[harmonic transition-state theory on optB88-vdW//rev-vdW-DF2] reaction Rh(Cp)* + O* → Rh(cyclo[CCHCHCHCH])* + OH* on Rh(111) (remark: the same calculation in rev-vdW-DF2 missed its lab check on barriers; an adsorbate's ring lies on the surface, and has nearly left its metal): log10 of the backward rate constant in s⁻¹ (300 °C, per site at unit coverages) = 2.5
[harmonic transition-state theory on rev-vdW-DF2] CO* decomposition to C* and O* over fluorine-covered Mo(110) (10.7 F adatoms per nm²), slab cell with a surface area of 1.12 nm² (remark: this method missed its lab check on clean surfaces' barriers; the layer has a lower arrangement that the search missed): log10 of the backward rate constant in s⁻¹ (300 °C, per site at unit coverages) = -12.0